LAK on r2SCAN geometries gives a Zn atom (bonded to 4 O; 2.39 Å from the defect) at interstitial H (charge +1; as a hydroxyl; nearest metals Zn at 2.4 Å, Ga at 2.6 Å, In at 2.7 Å, Ga at 2.9 Å and Ga at 3.3 Å) in amorphous In-Ga-Zn-O (In:Ga:Zn = 1:4:1) (remark: such values missed their lab check; a learned potential made the glass) a quadrupole coupling C_Q of ⁶⁷Zn of 18.3 MHz.
r2SCAN gives solute Zn at the Σ9 (111)/(1̄1̄5) asymmetric grain boundary ([11̄0] tilt axis) in fcc copper (substituting on the most compressed Cu site, one solute atom per 1.00 nm²) (remark: this method missed its lab check) a segregation energy from a substitutional site in bulk Cu (negative if bound) of 0.04 eV.
r2SCAN+rVV10 predicts that a free-standing (0001) film of 4 cation layers cut from hexagonal (P-3m1) La2O3 (indexed on a 3.9 × 3.9 × 6.1 Å cell, at -2% biaxial strain, bare) (remark: not checked against measurements) has a mean cation Bader charge in cation layer 1 (counted from the surface, mean of both faces) of 2.07 e and a mean cation Bader charge in cation layer 2 (counted from the surface, mean of both faces) of 2.07 e.
DD-RSH-CAM gives B on Sb's site in BiSbTe3 (P2/m) (an ordered alloy) (remark: a further charge may be stable; this method missed its lab check) an only stable charge of 0.00 e.
r2SCAN gives a Ga atom (bonded to 4 O; 2.82 Å from the defect) at interstitial H (charge +1; as a hydroxyl; nearest metals Zn at 2.4 Å, In at 2.5 Å, Zn at 2.6 Å, Ga at 2.8 Å and Zn at 3.5 Å) in amorphous In-Ga-Zn-O (In:Ga:Zn = 1:3:2) (remark: such values missed their lab check; a learned potential made the glass) a quadrupole coupling C_Q of ⁷¹Ga of 14.6 MHz and a field-gradient asymmetry η of 0.69.
r2SCAN molecular dynamics predicts that one impact of a neutral 25 eV Ar atom on bare Si(100), with buckled dimers (p(2×2)) (incident at 75° from the normal, on a line that passes 0.90 Å from Si at the top and 1.96 Å from Si 0.7 Å below the top, slab at 0 K) (remark: one trajectory, not a mean) has a kinetic energy of the atoms that stay (at the run's end, after 218 fs) of 1.75 eV, a gain in potential energy (at the run's end, after 218 fs) of 2.60 eV and an energy carried off by the damping that stands for the surrounding solid (at the run's end, after 218 fs) of 0.72 eV.
PBE0-D3(BJ)/SMD//B3LYP-D4 gives the SiH(OH)-Si bond along an edge of a ten-atom silicon cage with H caps, as on Si(100), under aqueous H₂O₂/HCl oxidation (3 further explicit waters, etchant at 1 mol/L, its parts already together, multistep oxidation) (remark: this method missed its lab check) a Gibbs energy barrier at 25 °C (largest rise from the reactants or any minimum reached first) of 94.8 kJ/mol and a log10 of the Eyring rate per bond in s⁻¹ (25 °C, 1 mol/L of preassociated etchant) of -3.8.
optB88-vdW//rev-vdW-DF2 gives the reaction Ti(N(CH3)2)3Cp(g) + 2 SiH3Cl(g) → TiSi(s) + 3 CH3NCH2(g) + SiCl2(g) + 5/2 C2H4(g) + 2 H2(g) (remark: this method missed its lab check, putting depositions too far uphill) an electronic reaction energy of 5.62 eV, a reaction free energy with each gas at 1 bar (200 °C) of 1.31 eV, a reaction free energy with each gas at 1 bar (300 °C) of 0.48 eV and a reaction free energy with each gas at 1 bar (400 °C) of -0.34 eV.
r2SCAN+rVV10 gives the etch reaction HfF4(s) + 3 Htfac(g) → HfF(tfac)3(g) + 3 HF(g) (tfac = trifluoroacetylacetonate) of HfF₄ bulk (C2/c) an overall reaction energy per atom removed of 2.25 eV.
RPBE gives diffusion of the Si self-interstitial along the (211) twin boundary in C11b MoSi2 (remark: not checked against measurements) a migration barrier in the easiest direction minus the bulk's, plus the segregation energy of -2.79 eV.
PBEsol ΔSCF on r2SCAN+rVV10 geometries predicts that a surface O atom (bonded to H and Al, and to Hf of the adsorbate; donating an H bond to O; 0.6 Å below the adsorbate-free surface's top heavy atom) beside intact adsorbed Hf(MeCp)2Me(OMe) on amorphous Al2O3 with 7.2 OH per nm² (coverage 0.45 per nm²) (remark: its lab check passed, but had no case like this; one small patch, and a learned potential made the glass; the surface is metastable, as it has a lower form; a bond of the surface opens) has a core-level O 1s binding energy (from the vacuum level of the adsorbate-free surface, calibrated to one measured line) of 536.40 eV and a core-level O 1s binding-energy shift (relative to the substrate's own line) of 0.36 eV.
DD-r2SCAN predicts that As on N's site next to F on N's site in wurtzite GaN (P63mc) (net spin 0 μB at charge +2 and 1 μB at charge +1, in a metastable form at charge +2) (remark: one charge is never the lowest (negative U)) has a transition level above valence band (+2/+1) of 2.63 eV and a transition level below conduction band (+2/+1) of 1.06 eV.
r2SCAN predicts that a Zn atom (bonded to 4 O; 3.73 Å from the defect) at interstitial H (charge -1; as H on metal; nearest metals Ga at 1.6 Å, Ga at 2.7 Å, Zn at 2.8 Å, Zn at 3.0 Å and Ga at 3.0 Å) in amorphous GaZnO_x (Ga/Zn = 2/1) (remark: such values missed their lab check; a learned potential made the glass; usually not the lowest form at this charge; includes a lasting rearrangement of the glass) has a quadrupole coupling C_Q of ⁶⁷Zn of 23.1 MHz and a field-gradient asymmetry η of 0.25.
G0W0@ωB97X-D3(BJ)//ωB97X-D3(BJ) gives gaseous BH2Ph (name: phenylborane) a binding energy of occupied level 1 (counted from the highest, with levels of like energy grouped) of 9.5 eV, a binding energy of occupied level 2 (counted from the highest, with levels of like energy grouped) of 11.6 eV, a binding energy of occupied level 3 (counted from the highest, with levels of like energy grouped) of 12.0 eV, a binding energy of occupied level 4 (counted from the highest, with levels of like energy grouped) of 12.6 eV, a binding energy of occupied level 5 (counted from the highest, with levels of like energy grouped) of 12.8 eV and a binding energy of occupied level 6 (counted from the highest, with levels of like energy grouped) of 13.7 eV.
r2SCAN+rVV10 predicts that SnS2 (P-3m1) (1T polytype, in tension along [2-1-10], other stresses relaxed) (remark: past the first instability in r2SCAN+rVV10) has a transverse strain (perpendicular to the load and to [01-10], at 32.5% tensile strain) of -12.7 % and a transverse strain (perpendicular to the load and to [01-10], at 35% tensile strain) of -14.0 %.
r2SCAN with semicore states gives an O atom (bonded to 2 Ga and 2 Zn at 1.89 to 2.04 Å) in amorphous GaZnO_x (Ga/Zn = 5/1) (defect-free, quenched sample 7) (remark: such values missed their lab check; a learned potential made the glass) a quadrupole coupling C_Q of ¹⁷O of 3.07 MHz.
rev-vdW-DF2 gives Al(CH₃CH(CH₂)CH₃)2F on Al-terminated D0_23 ZrAl₃(110) (remark: some starts fell apart, so it may be short-lived) a Al-F bond length within the adsorbate of 1.89 Å.
rev-vdW-DF2//r2SCAN+rVV10 predicts that InMe3 adsorbed on fluorinated wurtzite ZnO(0001), with 5.6 bridging F per nm² (coverage 0.92 per nm², intact) (remark: not checked against measurements; the slab has an unscreened polarization field; at best metastable, as a reacted form is lower in r2SCAN+rVV10; a bond of the surface opens) has an adsorption energy (negative if bound) of -1.14 eV.
r2SCAN gives the (0 0 1) face of platinum silicide (PtSi) (Pnma) (MnP-type structure, axes b < a < c, 17.9 Å slab, relaxed in the 1×1 cell, cut between atomic planes 0.98 Å apart, with Si outermost on both sides, for the Pt atom 1.29 Å below the outermost atom) (remark: in r2SCAN the structure is unstable, or nearly so, even before it's strained) an outward displacement from the bulk site of 0.07 Å, a lateral displacement from the bulk site of 0.03 Å, a Bader charge of -1.11 e and a shortest Pt-Si distance of 2.42 Å.
HSE06 on r2SCAN geometries gives heavily Zn-doped 4H-SiC (P6_3mc) with 6.25% substitution on the Si sublattice (3.0×10²¹ cm⁻³) (periodic array of neutral dopants, site beside 4 C (hexagonal), at the undoped r2SCAN lattice, site symmetry 3m, no spin-orbit coupling) (remark: not checked against measurements; another form is close in energy, and other methods may prefer it; unreliable, as the coarse k-mesh may polarize the carriers falsely; its carriers are neither clearly free nor bound) a magnetic moment per dopant of 0.15 μB, a magnetic moment on Zn of 0.02 μB and a magnetic moment on Zn's neighbors of 0.06 μB.
RPBE//rev-vdW-DF2 predicts that the reaction Al(CH3CH(CH2)CH3)* + H* → Al* + CH3CH(CH3)CH3* on Al/Cu-terminated θ-CuAl2(101) (remark: this method puts whole depositions too far uphill) has a reaction energy (each species adsorbed separately) of -0.18 eV.
rev-vdW-DF2 predicts that an ordered monolayer of the carboxylic acid C7HF5O2 (R-COOH → RCOO* + ½ H2, R = pentafluorophenyl) on bare (111)-oriented nickel surface (3.21 molecules per nm², 2 per cell) (remark: this kind of calculation missed its lab check; such tilts were far too large) has a mean tilt of the tails from the surface normal of 7 degrees.
r2SCAN+rVV10 predicts that a gain peak (mostly the rock of CH3 bonded to N) in the infrared difference spectrum (after less before, reacting groups only, field normal to the surface, 20 cm-1 line width) of the step SiMe3(NMe2) → SiMe3* + NMe2* on W(110), with half a layer of O in threefold hollows (2×1) (1.1 nm² cell) (remark: such values missed their lab check in r2SCAN+rVV10; the product may have lower forms) has a harmonic wavenumber of 1205 cm-1.
ωB97X-D3(BJ) predicts that gaseous GaH2(hmds) (name: (bis(trimethylsilyl)amido)dihydridogallium) has a Ga-H distance (center to ligand) of 1.560 Å, a Ga-N distance of 1.837 Å, a H-Ga-H angle of 122 degrees, a smallest H-Ga-N angle of 118 degrees and a largest H-Ga-N angle of 120 degrees.
r2SCAN gives a Ga atom (bonded to 5 O; 2.60 Å from the defect) at interstitial H (charge +1; as a hydroxyl; nearest metals Zn at 2.4 Å, Ga at 2.4 Å, Zn at 2.4 Å, Ga at 2.6 Å and Zn at 3.0 Å) in amorphous Ga-Zn oxide (Ga:Zn = 1:1) (remark: not checked against measurements; a learned potential made the glass; without the cell's charged background, about 0.2 eV higher per unit of positive charge; with the core hole its sign may differ) an initial-state Ga 1s binding-energy shift (relative to its element's mean in the defect-free film) of 0.31 eV and an initial-state Ga 1s binding-energy shift (relative to the same atom without the defect) of 0.16 eV.
optB88-vdW//rev-vdW-DF2 gives BHOC(CH3)(CHC(CH3)(O)) adsorbed on Pt(111) (remark: the same calculation in rev-vdW-DF2 missed its lab check) a formation energy (against BH3(g), H2O(g), CH4(g) and H2(g)) of 1.94 eV.
HSE06 predicts that a substitutional Ta atom in diamond-cubic germanium (Fd3̄m) (at the measured lattice, charge -1, spin 1, about Td symmetry) has a net spin on all the Ge atoms of 0.56 electrons and a net spin on all the Ta atoms of 1.44 electrons.
HSE06 gives a Tc-for-Hf substitution in baddeleyite-type hafnia (charge +2, spin 1/2, about C1 symmetry, nucleus: O with 1 Tc at 1.86 Å and 2 Hf at 2.23 to 2.27 Å, 1.86 Å from the atom with the most spin) a principal ¹⁷O hyperfine value (smallest in size) of 7.46 MHz, a principal ¹⁷O hyperfine value (middle in size) of 11.9 MHz, a principal ¹⁷O hyperfine value (largest in size) of -31.0 MHz and a core-polarization part of the isotropic ¹⁷O hyperfine coupling of 7.37 MHz.
HSE06 on r2SCAN+rVV10 geometries predicts that P-doped wurtzite Al₀.₆₇Sc₀.₃₃N (4.17% anion substitution) (stress-free, one quasi-random Al32Sc16P2N46 cell, lowest unconstrained path found for polarization reversal in 48 formula units) has a computed band gap (at the transition state) of 3.4 eV.
r2SCAN with HSE06 band edges predicts that the Pt interstitial in HZO (HfZrO₄) (Cmmm) (remark: a lower state may be missing; spin-orbit coupling matters here, and is left out; less sure for a partly filled d or f shell; the host's gap may be too narrow) has a transition level above valence band (+2/0) of 2.77 eV, a transition level below conduction band (+2/0) of 2.53 eV, a transition level above valence band (0/-2) of 4.04 eV and a transition level below conduction band (0/-2) of 1.26 eV.
r2SCAN+rVV10 gives cubic rocksalt (B1) ZnO with sodium and indium substituting 4.17% and 4.17% of the cations, respectively (stress-free, one quasi-random Zn44Na2In2O48 cell) (remark: the same calculation in HSE06 missed its lab check) a computed band gap (counting any defect levels) of 1.5 eV.
rev-vdW-DF2 gives cyclo[CCH₂CH₂CHCHCH₂CH₂CH] on Ir(211) with O precoverage 3.7 atoms nm⁻² (1.09 nm² cell) a shortest bond from adsorbate C to surface Ir of 2.06 Å and a longest C-C bond length within the adsorbate of 1.54 Å.